DFT results

formula  space group  system  functional  remark  calculated band gap [eV]
CdNi₃O₄  Pm-3n, No. 223  -  GGA-PBEsol  -  0.00
K₂ZrCl₄Br₂  I4/m, No. 87  -  r²SCAN  -  3.69
CsMnOSe  P4/nmm  on the lattice of TlMnOSe  PBEsol+U+SOC  -  0.00
D019 MoIr₃  -  (0001) plane strained biaxially by -1.5%  HSE06  -  0.00
NbCoSe2  P-4m2  +3.6% biaxial strain in the (001) plane  HSE06  -  0.00
YLiO₂  P6₃/mmc, No. 194  -  RS-DDH  -  5.89
BaCaNH  P63mc  +1.2% uniaxial strain along [0001]  TASK  -  2.81
C4H12CuN2O4  P21/c  at 2 GPa  HSE06+D3  -  3.89
Rb₄AuH₃  Fmmm, No. 69  -  GGA-PBEsol  doubtful: the cells may differ in a second way, such as a distortion that only some of them made, so their differences needn't come from the stated change  1.85
Ti5Ru6Al  Immm  -  HSE06  -  0.00
CaLa2PbO6  R-3  on the lattice of CaLa2GeO6  HSE06  -  5.45
Hg2Cd6S7Se  P3m1  -  WC  -  0.44